RPBE on rescaled rev-vdW-DF2 geometries run on one Mo atom replacing one Si atom 1.9 Å under the Si-terminated (10-12) face of TaSi2 (remark: the same calculation in rev-vdW-DF2 missed its lab check on pure metals) finished: substitution energy of Mo for Si relative to bulk Mo and bulk Si = 1.77 eV, segregation energy ΔE_seg referenced to a like site 4.2 Å beneath the surface (negative values favour this site) = -0.28 eV
rev-vdW-DF2 run on N atom adsorbed on the Ir(111) surface finished: Bader charge on the adsorbate (net) = -0.75 e, change in work function due to adsorption of one adsorbate per 1.03 nm² = 0.02 eV, ω_max of the adsorbate (harmonic) = 535 cm-1
PBE0-D3(BJ)//ωB97X-D3(BJ) run on dissociative electron ionisation of isolated SiF3(NH2) (products: SiF3, NH2⁺, 2 e⁻) (remark: not checked against measurements) finished: minimum energy thermochemically required for the reaction at 0 K = 15.99 eV
DFT-LDA run on layered hexagonal (held flat) GaN with La on 33.3% of the cation sites, clamped to the wurtzite phase's (0001) plane at 0% biaxial strain, one quasi-random Ga32La16N48 cell (remark: not checked against measurements) finished: lattice constant a = 3.394 Å, lattice constant c = 5.923 Å